With r²SCAN on HSE06 geometries, we obtain for Pd on Ge's site in rutile GeO2 in P42/mnm (charge -1, spin 1/2, about C2h symmetry, nucleus: O with 2 Ge at 1.84 to 1.86 Å and 1 Pd at 1.99 Å, 1.99 Å from the atom with the most spin, mean of 2 alike) a C<sub>Q</sub>(¹⁷O) of 8.66 MHz and a net spin within the atom's Voronoi cell of 0.027 electrons.
With PBEsol on HSE06 geometries, we obtain for a zirconium-on-yttrium substitution complexed with interstitial hydrogen in C-type Y<sub>2</sub>O<sub>3</sub> (defect charge -1, S = 1/2, Y position (6 × O, d<sub>avg</sub> = 2.28 Å), ~C1 point symmetry) a net spin magnetization summed over all H sites of 0.00 electrons, a net spin magnetization summed over all O sites of 0.38 electrons, a net spin magnetization summed over all Y sites of 0.26 electrons and a net spin magnetization summed over all Zr sites of 0.36 electrons.
Calculations on silicon on Co sites in the B20 CoSi(001) / Ti-terminated TiN(111) coincidence interface (one antisite atom per 1.15 nm², 6:15 coincidence of surface cells, 0° rotation, TiN strained by 1.5% and -2.4%) with r2SCAN (remark: this method missed its lab check; an idealized interface, with no sites tried inside the TiN; r2SCAN probably overstates its magnetism; the host has moments that may be an artifact; the interface was relaxed in a higher electronic state; the conductor would break within itself first) yield a Rice–Wang change in the work of separation per antisite atom on the TiN fracture surface (negative if embrittling) of -0.61 eV and a change in the work of separation per unit area for an antisite atom on the TiN fracture surface of -0.08 J m⁻².
With harmonic transition-state theory on rev-vdW-DF2, we obtain for the reaction PF* → F* + P* on Pt(111) (remark: this method missed its lab check on barriers) a log10 k<sub>fwd</sub> (s⁻¹) at 200 °C of -0.9, a log10 k<sub>fwd</sub> (s⁻¹) at 300 °C of 1.6, a log10 k<sub>fwd</sub> (s⁻¹) at 400 °C of 3.3 and a log10 of the reverse rate constant in s⁻¹ at 300 °C, per site at unit coverages of 11.2.
With PBEsol ΔSCF on r²SCAN+rVV10 geometries, we obtain for a C atom (bonded to 3 H and Si; one of 3 alike) of intact adsorbed SiMe3(NEt2) on clean Ru(0001) surface (surface coverage 0.99 nm⁻²) (remark: not checked against measurements; the hole is probably overscreened in this small cell; a charge-transfer final state, so the main line may lie higher) a core-level C 1s binding-energy shift (relative to C bonded to 3 H and Si in gaseous SiMe3(NEt2), after adding the adsorbate-free surface's work function) of 0.51 eV.
With r²SCAN+rVV10, we obtain for the reaction Ge-H* + Zr(NMe2)4 → Ge-NMe2* + ZrH(NMe2)3 (ligand's swap with surface hydrogen) on Ge(100)-2×1 with both atoms of every dimer capped by a single H (in-plane supercell area 1.28 nm²) (remark: not checked against measurements) an energy of adsorption before reaction, with negative values for bound states of -0.70 eV, a reaction energy with both reactants and products at infinite separation of 0.80 eV, a reaction energy from separated reactants to adsorbed products, before desorption of -0.36 eV and an energy needed to release the adsorbed product into the gas phase of 1.15 eV.
With PBEsol on HSE06 geometries, we obtain for a ruthenium-on-aluminum substitution in α-Al<sub>2</sub>O<sub>3</sub> (charge +2, spin 3/2, about C3 symmetry, nucleus: Ru with 6 O at 1.89 to 1.96 Å, part of the defect and with the most spin) (remark: transition-metal guests' couplings missed their lab check; the orbital term is left out, and may be large) an A<sub>iso</sub>(¹⁰¹Ru) of 45.3 MHz and a dipolar hyperfine coupling T of ruthenium-101 (A∥ = a<sub>iso</sub> + 2T) of -0.34 MHz.
With LC-ωPBE-D3(BJ)/SMD//B3LYP-D4, we obtain for the reaction of HF with Si(OH)<sub>2</sub>(CF<sub>3</sub>)(OSiH<sub>3</sub>) in water to give SiH<sub>3</sub>(OH) and SiF(OH)<sub>2</sub>(CF<sub>3</sub>) (1 M undissociated species in pure water, implicit solvent only) (remark: checked against only a few measurements; the continuum hydrates HF too weakly) a G(products) − G(reactants) at 25 °C of -17.0 kJ mol⁻¹.